r2SCAN meta-GGA predicts that the 119Sn Mössbauer spectrum of MgRu2Sn2 (space group P4/mbm) has a Sn isomer shift δ (vs. CaSnO₃ or SnO₂) of 1.44 mm/s, a QS(Sn) of 0.90 mm/s, a Sn-site V_zz of -10.8 ×10²¹ V/m² and an asymmetry parameter of the electric field gradient at Sn of 0.24.
r2SCAN meta-GGA predicts that the 119Sn Mössbauer spectrum of Pd5Sn (space group Cmme) has a Sn isomer shift δ (vs. CaSnO₃ or SnO₂) of 1.47 mm/s, a QS(Sn) of 0.19 mm/s, a Sn-site V_zz of -2.24 ×10²¹ V/m² and an asymmetry parameter of the electric field gradient at Sn of 0.33.
r2SCAN meta-GGA gives the Mössbauer signal from 119Sn nuclei in TiFeCuSn (space group F4̄3m) a Sn isomer shift δ (vs. CaSnO₃ or SnO₂) of 1.22 mm/s, a QS(Sn) of 0.00 mm/s, a Sn-site V_zz of 0.052 ×10²¹ V/m² and an asymmetry parameter of the electric field gradient at Sn of 0.00.
r2SCAN meta-GGA predicts that the Mössbauer signal from 119Sn nuclei in CoSnGe (space group F4̄3m) has a Sn isomer shift δ (vs. CaSnO₃ or SnO₂) of 1.72 mm/s and a QS(Sn) of 0.00 mm/s.
r2SCAN meta-GGA predicts that the Mössbauer signal from 119Sn nuclei in BaPt₄Sn₁₂ (space group Im3̄) has a Sn isomer shift δ (vs. CaSnO₃ or SnO₂) of 2.17 mm/s, a QS(Sn) of -0.93 mm/s, a Sn-site V_zz of 10.6 ×10²¹ V/m² and an asymmetry parameter of the electric field gradient at Sn of 0.62.
r2SCAN meta-GGA predicts that the Mössbauer signal from 119Sn nuclei in Rh₆PtSn (space group C2/m) has a Sn isomer shift δ (vs. CaSnO₃ or SnO₂) of 1.25 mm/s, a QS(Sn) of -0.13 mm/s, a Sn-site V_zz of 1.46 ×10²¹ V/m² and an asymmetry parameter of the electric field gradient at Sn of 0.82.
r2SCAN meta-GGA gives the Mössbauer signal from 119Sn nuclei in SrCoSn₂ (space group Cmcm) a Sn isomer shift δ (vs. CaSnO₃ or SnO₂) of 1.94 mm/s, a QS(Sn) of -1.05 mm/s, a Sn-site V_zz of 12.5 ×10²¹ V/m² and an asymmetry parameter of the electric field gradient at Sn of 0.27.
r2SCAN meta-GGA predicts that the Mössbauer signal from 119Sn nuclei in Ga₃Sn(BO₃)₄ (space group R32) has a Sn isomer shift δ (vs. CaSnO₃ or SnO₂) of 2.72 mm/s, a QS(Sn) of 0.35 mm/s, a Sn-site V_zz of -4.20 ×10²¹ V/m² and an asymmetry parameter of the electric field gradient at Sn of 0.00.
r2SCAN+rVV10 predicts that the Mössbauer signal from 119Sn nuclei in Rb₄Ba₂SnP₄ (space group Cc) has a Sn isomer shift δ (vs. CaSnO₃ or SnO₂) of 1.52 mm/s, a QS(Sn) of 0.31 mm/s, a Sn-site V_zz of -3.42 ×10²¹ V/m² and an asymmetry parameter of the electric field gradient at Sn of 0.72.
r2SCAN+rVV10 predicts that the Mössbauer signal from 119Sn nuclei in CsKSnS₃ (space group C2/m) has a Sn isomer shift δ (vs. CaSnO₃ or SnO₂) of 1.29 mm/s, a QS(Sn) of 1.37 mm/s, a Sn-site V_zz of -14.6 ×10²¹ V/m² and an asymmetry parameter of the electric field gradient at Sn of 0.93.
r2SCAN meta-GGA predicts that the 119Sn Mössbauer spectrum of Sr2Pd6SnP (space group R-3m) has a Sn isomer shift δ (vs. CaSnO₃ or SnO₂) of 1.55 mm/s, a QS(Sn) of 1.97 mm/s, a Sn-site V_zz of -23.8 ×10²¹ V/m² and an asymmetry parameter of the electric field gradient at Sn of 0.00.
r2SCAN meta-GGA gives the Mössbauer signal from 119Sn nuclei in Zr₄GaSn (space group P4/mcc) a Sn isomer shift δ (vs. CaSnO₃ or SnO₂) of 1.74 mm/s, a QS(Sn) of -1.51 mm/s, a Sn-site V_zz of 18.2 ×10²¹ V/m² and an asymmetry parameter of the electric field gradient at Sn of 0.00.
r2SCAN+rVV10 gives the Mössbauer signal from 119Sn nuclei in KCuSnTe₃ (space group P2₁/m) a Sn isomer shift δ (vs. CaSnO₃ or SnO₂) of 2.08 mm/s, a QS(Sn) of 0.38 mm/s, a Sn-site V_zz of -4.64 ×10²¹ V/m² and an asymmetry parameter of the electric field gradient at Sn of 0.07.
r2SCAN+rVV10 predicts that the Mössbauer signal from 119Sn nuclei in Cs₂PbSnI₆ (space group P4/mmm) has a Sn isomer shift δ (vs. CaSnO₃ or SnO₂) of 3.82 mm/s, a QS(Sn) of 0.04 mm/s, a Sn-site V_zz of -0.54 ×10²¹ V/m² and an asymmetry parameter of the electric field gradient at Sn of 0.00.
r2SCAN meta-GGA predicts that the Mössbauer signal from 119Sn nuclei in Au₄AlSn (space group C2/m) has a Sn isomer shift δ (vs. CaSnO₃ or SnO₂) of 2.39 mm/s, a QS(Sn) of 0.97 mm/s, a Sn-site V_zz of -11.0 ×10²¹ V/m² and an asymmetry parameter of the electric field gradient at Sn of 0.67.
r2SCAN meta-GGA predicts that the 119Sn Mössbauer spectrum of Cu2InSn (space group Amm2) has a Sn isomer shift δ (vs. CaSnO₃ or SnO₂) of 2.21 mm/s, a QS(Sn) of -0.46 mm/s, a Sn-site V_zz of 5.21 ×10²¹ V/m² and an asymmetry parameter of the electric field gradient at Sn of 0.67.
r2SCAN meta-GGA gives the Mössbauer signal from 119Sn nuclei in ScRu₂Sn (space group P4/mmm) a Sn isomer shift δ (vs. CaSnO₃ or SnO₂) of 1.29 mm/s, a QS(Sn) of 0.61 mm/s, a Sn-site V_zz of -7.34 ×10²¹ V/m² and an asymmetry parameter of the electric field gradient at Sn of 0.00.
r2SCAN+rVV10 predicts that the Mössbauer signal from 119Sn nuclei in CoSnSe₃ (space group P2₁/m) has a Sn isomer shift δ (vs. CaSnO₃ or SnO₂) of 2.50 mm/s, a QS(Sn) of 0.39 mm/s, a Sn-site V_zz of -4.73 ×10²¹ V/m² and an asymmetry parameter of the electric field gradient at Sn of 0.16.
r2SCAN meta-GGA predicts that the 119Sn Mössbauer spectrum of Lu3Rh9Sn3Si2 (space group P-62m) has a Sn isomer shift δ (vs. CaSnO₃ or SnO₂) of 1.42 mm/s, a QS(Sn) of -0.31 mm/s, a Sn-site V_zz of 3.26 ×10²¹ V/m² and an asymmetry parameter of the electric field gradient at Sn of 0.93.
r2SCAN meta-GGA gives the Mössbauer signal from 119Sn nuclei in Sn₂Nb₂O₇ (space group C2/m) a Sn isomer shift δ (vs. CaSnO₃ or SnO₂) of 3.54 mm/s, a QS(Sn) of 1.70 mm/s, a Sn-site V_zz of -20.4 ×10²¹ V/m² and an asymmetry parameter of the electric field gradient at Sn of 0.18.
r2SCAN meta-GGA predicts that the Mössbauer signal from 119Sn nuclei in CaScSn (space group P4/nmm) has a Sn isomer shift δ (vs. CaSnO₃ or SnO₂) of 1.75 mm/s, a QS(Sn) of -0.17 mm/s, a Sn-site V_zz of 2.06 ×10²¹ V/m² and an asymmetry parameter of the electric field gradient at Sn of 0.00.
r2SCAN meta-GGA predicts that the Mössbauer signal from 119Sn nuclei in Zr₈Sn₂C₃N₃ (space group P3̄m1) has a Sn isomer shift δ (vs. CaSnO₃ or SnO₂) of 2.04 mm/s, a QS(Sn) of 2.45 mm/s, a Sn-site V_zz of -29.5 ×10²¹ V/m² and an asymmetry parameter of the electric field gradient at Sn of 0.00.
r2SCAN meta-GGA predicts that the Mössbauer signal from 119Sn nuclei in Chevrel-phase SnMo₆S₈ has a Sn isomer shift δ (vs. CaSnO₃ or SnO₂) of 3.92 mm/s, a QS(Sn) of 1.02 mm/s, a Sn-site V_zz of -12.3 ×10²¹ V/m² and an asymmetry parameter of the electric field gradient at Sn of 0.00.
r2SCAN meta-GGA gives the 119Sn Mössbauer spectrum of HfNiPdSn (space group F-43m) a Sn isomer shift δ (vs. CaSnO₃ or SnO₂) of 1.26 mm/s and a QS(Sn) of 0.00 mm/s.
r2SCAN meta-GGA gives the Mössbauer signal from 119Sn nuclei in Lu₅Sn₃O (space group P6₃/mcm) a Sn isomer shift δ (vs. CaSnO₃ or SnO₂) of 1.75 mm/s, a QS(Sn) of -0.85 mm/s, a Sn-site V_zz of 10.2 ×10²¹ V/m² and an asymmetry parameter of the electric field gradient at Sn of 0.10.
r2SCAN+rVV10 gives the Mössbauer signal from 119Sn nuclei in C₁₀H₁₀Br₂Cl₆N₂Sn (space group P2₁/c) a Sn isomer shift δ (vs. CaSnO₃ or SnO₂) of 0.67 mm/s, a QS(Sn) of -0.28 mm/s, a Sn-site V_zz of 3.32 ×10²¹ V/m² and an asymmetry parameter of the electric field gradient at Sn of 0.33.
r2SCAN+rVV10 gives the Mössbauer signal from 119Sn nuclei in RbSnBr₂F (space group P2₁/m) a Sn isomer shift δ (vs. CaSnO₃ or SnO₂) of 3.67 mm/s, a QS(Sn) of 1.28 mm/s, a Sn-site V_zz of -15.3 ×10²¹ V/m² and an asymmetry parameter of the electric field gradient at Sn of 0.18.
r2SCAN meta-GGA gives the Mössbauer signal from 119Sn nuclei in Au₅Al₂Sn₂ (space group P1̄) a Sn isomer shift δ (vs. CaSnO₃ or SnO₂) of 2.35 mm/s, a QS(Sn) of 0.68 mm/s, a Sn-site V_zz of -7.42 ×10²¹ V/m² and an asymmetry parameter of the electric field gradient at Sn of 0.79.
r2SCAN meta-GGA gives the Mössbauer signal from 119Sn nuclei in Ti₈AuSn₂ (space group C2/m) a Sn isomer shift δ (vs. CaSnO₃ or SnO₂) of 1.60 mm/s, a QS(Sn) of -0.30 mm/s, a Sn-site V_zz of 3.36 ×10²¹ V/m² and an asymmetry parameter of the electric field gradient at Sn of 0.72.
r2SCAN+rVV10 predicts that the Mössbauer signal from 119Sn nuclei in TlFe₂SnCl₈ (space group P1) has a Sn isomer shift δ (vs. CaSnO₃ or SnO₂) of 3.87 mm/s, a QS(Sn) of 1.13 mm/s, a Sn-site V_zz of -13.0 ×10²¹ V/m² and an asymmetry parameter of the electric field gradient at Sn of 0.56.
r2SCAN meta-GGA predicts that the Mössbauer signal from 119Sn nuclei in TiRh₄Zn₂Sn (space group P4/mmm) has a Sn isomer shift δ (vs. CaSnO₃ or SnO₂) of 1.26 mm/s, a QS(Sn) of 0.07 mm/s, a Sn-site V_zz of -0.85 ×10²¹ V/m² and an asymmetry parameter of the electric field gradient at Sn of 0.00.
r2SCAN meta-GGA gives the 119Sn Mössbauer spectrum of HfZr2Sn (space group P4/mmm) a Sn isomer shift δ (vs. CaSnO₃ or SnO₂) of 1.43 mm/s, a QS(Sn) of 0.14 mm/s, a Sn-site V_zz of -1.66 ×10²¹ V/m² and an asymmetry parameter of the electric field gradient at Sn of 0.00.